First-principles data

When the breakup of the free negative ion SiH$_{2}$FBr⁻ into SiHFBr and H⁻ fragments is calculated with ωB97M-V//ωB97X-D3(BJ) (remark: not checked against measurements), the D(0 K) is 3.26 eV.
When the unimolecular decomposition of isolated Mg(SH)⁻ to SH⁻ and atomic Mg is calculated with ωB97M-V//ωB97X-D3(BJ) (remark: not checked against measurements), the D(0 K) is 1.03 eV.
We ran ωB97M-V//ωB97X-D3(BJ) on the breakup of the free negative ion CO$_{2}$⁻ into CO and O⁻ fragments (remark: not checked against measurements; the ion is at best metastable) and found that its D(0 K) is 3.45 eV.
We ran ωB97M-V//ωB97X-D3(BJ) on the gas-phase dissociation SiMe3(OMe)⁺ → SiMe2(OMe)⁺ + CH3 (remark: not checked against measurements) and found that its D(0 K) is 0.69 eV.
When the gas-phase dissociation HfCp2F2⁻ → HfCp2F⁻ + F is calculated with ωB97M-V//ωB97X-D3(BJ) (remark: not checked against measurements; more diffuse functions might bind the anion more; the ion is at best metastable; a dipole-bound anion wouldn't show in this basis), the D(0 K) is 5.90 eV.
We ran ωB97M-V//ωB97X-D3(BJ) on the gas-phase dissociation TiCl(NMe2)2⁺ → TiCl(NMe2) + NMe2⁺ (remark: not checked against measurements; a ground state's spin is unsure; the ion is taken intact, though it has a lower isomer) and found that its D(0 K) is 5.62 eV.
We ran ωB97M-V//ωB97X-D3(BJ) on the gas-phase dissociation AlMe2(CH2Ph)⁺ → AlMe2⁺ + CH2Ph (remark: not checked against measurements) and found that its D(0 K) is 1.61 eV.
When the gas-phase dissociation SiMe2(NC4H8)⁺ → SiMe(NC4H8)⁺ + CH3 (ligand: pyrrolidino) is calculated with ωB97M-V//ωB97X-D3(BJ) (remark: not checked against measurements), the D(0 K) is 4.25 eV.
We ran ωB97M-V//ωB97X-D3(BJ) on NCO⁺ formation by elimination of neutral Hf(NCO)$_{3}$ from gas-phase Hf(NCO)$_{4}$⁺ (remark: not checked against measurements) and found that its D(0 K) is 6.42 eV.
When the gas-phase dissociation PdMe2⁻ → PdMe + CH3⁻ is calculated with ωB97M-V//ωB97X-D3(BJ) (remark: not checked against measurements), the D(0 K) is 2.84 eV.
We ran ωB97M-V//ωB97X-D3(BJ) on the gas-phase dissociation Zn(nBu)⁺ → Zn + nBu⁺ (rearranged) (remark: not checked against measurements) and found that its D(0 K) is 0.64 eV.
When the gas-phase fragmentation of precursor ion [BCl$_{3}$(AsH$_{3}$)]⁻ (a loose complex) to product ion [BCl$_{3}$]⁻ by neutral loss of AsH$_{3}$ is calculated with ωB97M-V//ωB97X-D3(BJ) (remark: not checked against measurements), the D(0 K) is 1.40 eV.